{"compound": "Au₅Ag₃In₆Sn₂", "space_group": "Pmm2", "system": "V_{In}× (site 2 of 4), 32-site supercell", "method": "PBEsol", "electronic density of states near the Fermi level (within about 0.4 eV) [states/eV per atom]": 0.334}
{"compound": "Ca₄Ni₃Bi₈", "space_group": "P-4m2", "system": "V_{Ca}× (11-fold site), 30-site supercell", "method": "r²SCAN", "electronic density of states near the Fermi level (within about 0.4 eV) [states/eV per atom]": 0.590}
{"compound": "Sc3RhAu2", "space_group": "P4/mmm", "system": "neutral Sc vacancy (next to 4 Au, 4 Rh and 6 Sc), 24-atom cell", "method": "HISS", "electronic density of states near the Fermi level (within about 0.4 eV) [states/eV per atom]": 0.484}
{"compound": "PdGaF₆", "space_group": "P-1", "system": "V_{F}× (site 2 of 3), 32-site supercell", "method": "HISS", "electronic density of states near the Fermi level (within about 0.4 eV) [states/eV per atom]": 0.291}